Simulation summary

TaWMo3N5 (space group P3m1), neutral Ta vacancy, 40-atom cell by HSE => near-Fermi-level density of states (DOS, window half-width ≈ 0.4 eV) 0.380 states/eV per atom
cubic calcium hexafluorozirconate (space group Fm-3m, #225), (001) surface plane, film 12.8 angstroms in thickness by HSE => ionization energy 11.0 eV